Within r²SCAN+D3(BJ), rhombohedral C12H12CrO6 (space group R3, #146) (at a pressure of 0.5 GPa) (remark: without LO-TO splitting) is found to have a top zone-centre optical mode of 3329 cm^-1. monoclinic iron tin silicide Fe4Sn5Si3 (space group C2, #5) was studied in MACE-MPA-0 (machine-learned potential) (remark: without LO-TO splitting), where its top zone-centre optical mode equals 350 cm^-1. Within PBEsol, Ta5Mn4Rh (space group P4/mmm) (remark: without LO-TO splitting) is found to have a top zone-centre optical mode of 284 cm^-1. Within HSE06, Ni5Al4Ge (space group P4/mmm) (remark: without LO-TO splitting) is found to have a top zone-centre optical mode of 363 cm^-1. Within PBEsol, Pd5AuSn3 (space group P63/mcm) (remark: without LO-TO splitting) is found to have a top zone-centre optical mode of 219 cm^-1. tetragonal Cr-Pt-Sn compound CrPt6Sn (space group P4/mmm, #123) was studied in PET-OMat-S (machine-learned potential) (remark: without LO-TO splitting), where its top zone-centre optical mode equals 211 cm^-1. Within SevenNet-0 (machine-learned potential), tetragonal barium aluminum oxide Ba3Al2O6 (space group I4/mmm, #139) (remark: without LO-TO splitting) is found to have a top zone-centre optical mode of 657 cm^-1. Within PET-OMat-S (machine-learned potential), rhombohedral beryllium cadmium sulfide BeCd6S7 (space group R3m, #160) (remark: without LO-TO splitting) is found to have a top zone-centre optical mode of 594 cm^-1. rhombohedral cesium tantalum fluoride CsTaF6 (space group R-3m, #166) was studied in PET-MAD-S 1.6 (machine-learned potential) (remark: without LO-TO splitting), where its top zone-centre optical mode equals 674 cm^-1. monoclinic zirconium vanadium telluride ZrV2Te4 (space group C2/m, #12) was studied in PET-OMat-S (machine-learned potential) (remark: not the ground state; without LO-TO splitting), where its top zone-centre optical mode equals 205 cm^-1. B2Sb3N4P (space group I-4m2) was studied in PET-OMAD-S (machine-learned potential) (remark: without LO-TO splitting), where its top zone-centre optical mode equals 787 cm^-1. Within PBEsol, cubic cesium tin fluoride Cs2SnF6 (space group Fm-3m, #225) (remark: without LO-TO splitting) is found to have a top zone-centre optical mode of 540 cm^-1. C20H12N4S4 (space group C2/c) (at 1 GPa) was studied in r²SCAN+D3(BJ) (remark: without LO-TO splitting), where its top zone-centre optical mode equals 3261 cm^-1. triclinic gold molybdenum oxide Au2Mo2O7 (space group P-1, #2) was studied in SevenNet-0 (machine-learned potential) (remark: without LO-TO splitting), where its top zone-centre optical mode equals 939 cm^-1. Within r2SCAN, orthorhombic Pd-Ga-Pb compound Pd2GaPb3 (space group Fmm2, #42) (remark: without LO-TO splitting) is found to have a top zone-centre optical mode of 157 cm^-1. L10 FeNi2Ga was studied in PET-OMat-S (machine-learned potential) (remark: without LO-TO splitting), where its top zone-centre optical mode equals 260 cm^-1.